First-principles data

Compound & Space group & Functional & Result \\
\hline
monoclinic SrGeAs$_2$ & #15 & r²SCAN+rVV10 & centroid of the occupied As 4p PDOS (E$_{VBM}$ = 0) -2.24 eV \\
PuSBr & Pmmn & r²SCAN+rVV10 & centroid of the occupied Br 4p PDOS (E$_{VBM}$ = 0) -3.22 eV \\